Simulation summary

Cl₂(ads) on bare α-phase Al₂O₃(0001) (coverage 0.73 × 10¹⁴ cm⁻², molecular state) was studied in RPBE-D3//r2SCAN+rVV10 (remark: not checked against measurements; at best metastable, as a reacted form is lower in r2SCAN+rVV10), where its adsorption energy, defined as E(adsorbate/surface) − E(surface) − E(free adsorbate) equals -0.59 eV. A Zn atom (bonded to 4 O; 1.63 Å from the defect) at an O vacancy (charge +2; the missing O was bonded to 2 Ga and 1 Zn; nearest metals Zn at 1.6 Å, Ga at 2.3 Å, Ga at 2.3 Å, Ga at 2.6 Å and Ga at 3.2 Å) in amorphous InGaZnO4 was studied in HSE06 on r2SCAN geometries (remark: such values missed their lab check; a learned potential made the glass), where its electric quadrupole interaction constant C_Q(⁶⁷Zn) equals -31.4 MHz. A Hf atom (in C8H20HfO4; bonded to 4 O, and to O of the surface) of reacted Hf(OEt)4 (split into C6H15HfO3 (on O) and C2H5O (on Si)) on a-SiO₂ with OH coverage of 4.1 nm⁻² (adsorption density 0.34 nm⁻²) was studied in r2SCAN+rVV10 (remark: one small patch, and a learned potential made the glass; the surface is metastable, as it has a lower form; other products may be lower), where its minimum Hf–O bond length equals 1.91 Å, its d_max(Hf–O) equals 2.47 Å, its hafnium–oxygen bond distance to the surface equals 2.01 Å and its z − z(top heavy atom of the adsorbate-free surface) equals 0.8 Å. the gas-phase dissociative electron attachment e⁻ + WO2H → WO2⁻ + H was studied in ωB97M-V//ωB97X-D3(BJ) (remark: not checked against measurements), where its 0 K thermochemical threshold energy equals 1.14 eV. Within rev-vdW-DF2, C–C bond scission (C2* → 2 C*) on the Al–Sc-terminated (111) surface of Al₃Sc is found to have a breaking C–C bond length in the transition state of 1.99 Å, a transition-state imaginary-mode wavenumber with immobile slab atoms, sign dropped of 258 cm⁻¹, a transition-state net Bader charge of the adsorbate of -4.44 e and a zero-point energy contribution to the forward activation barrier of -0.06 eV. Ni(CH₂CHCH₂)₂/SiH₃Cl thermal ALD of NiSi (Ni(CH₂CHCH₂)₂ dosed first) on Ni/Si-terminated NiSi(111) (doses: 10 Pa for 2 s then 100 Pa for 10 s, with 5 s purges) was studied in a mean-field microkinetic model on rev-vdW-DF2 (worse than guessing on published processes) (remark: this model missed its lab check; growth from the precursor alone may be false; the model has no sink for the precursor's carbon, so any that stays limits growth; unlimited, CVD-like growth from an endless supply of gas, off the film's composition, with solid C favoured; the precursor alone deposits more if its residues can form a compound), where its net growth per cycle of nickel at a deposition temperature of 400 °C equals 3.9 atoms/nm² and its net growth per cycle of silicon at a deposition temperature of 400 °C equals 0.10 atoms/nm². the transfer of one H atom from adsorbed cyclo[CH₂CHCHCHCHCH] to the Co(0001) surface to leave adsorbed C₆H₆ was studied in harmonic transition-state theory on optB88-vdW//rev-vdW-DF2 (remark: the same calculation in rev-vdW-DF2 missed its lab check on barriers), where its log₁₀ of the forward rate constant kf (s⁻¹) at 200 °C equals 9.3, its log₁₀ of the forward rate constant kf (s⁻¹) at 300 °C equals 10.0, its log₁₀ of the forward rate constant kf (s⁻¹) at 400 °C equals 10.5 and its log10(k_rev/s⁻¹) at 300 °C, per site at unit coverages equals 3.6. an isolated neutral K–Ga atom pair (pair energy minus the sum of the isolated-atom energies, lowest state found) was studied in scalar-relativistic Hartree-Fock (remark: not checked against measurements), where its interatomic potential at 0.5 Å equals 1128.7 eV, its interatomic potential at 0.6 Å equals 603.3 eV, its interatomic potential at 0.7 Å equals 350.8 eV, its interatomic potential at 0.8 Å equals 220.6 eV, its interatomic potential at 0.9 Å equals 146.2 eV and its interatomic potential at 1 Å equals 99.43 eV.